First-principles data

When the CCHC(O)CHCC* fragmentation step giving CCCHCO* + CHC* on an Mo(110) slab is calculated with RPBE//rev-vdW-DF2 (remark: not checked against measurements), the reaction energy (each species adsorbed separately) is -0.52 eV.
When cyclo[C(CHCH)CHCHCHCH]* + O* → cyclo[C(CHC)CHCHCHCH]* + OH* on Ru(0001) is calculated with r2SCAN+rVV10//rev-vdW-DF2 (remark: not checked against measurements), the reaction energy (each species adsorbed separately) is 0.52 eV.
We ran r2SCAN+rVV10 on the reaction Ru(tmm)(CO)3 → Ru(tmm)(CO)2* + CO* (Ru(tmm)(CO)3 = tricarbonyl(trimethylenemethane)ruthenium) at a full inhibitor layer of (dimethylamino)trimethylsilane (bound by SiMe3(NMe2) → SiC5H14N* + ½ H2; 2.0 per nm²) on clean tungsten (110) surface (slab cell with a surface area of 1.48 nm²) (remark: not checked against measurements; the inhibitors move aside, over an unknown barrier) and found that its reaction energy (from the separated reactants to the adsorbed products) is -3.66 eV.
When the reaction CH2* → CH* + H* on Si-terminated TaSi2(10-12) is calculated with RPBE//rev-vdW-DF2 (remark: not checked against measurements; the surface itself rearranges), the reaction energy (each species adsorbed separately) is -0.14 eV.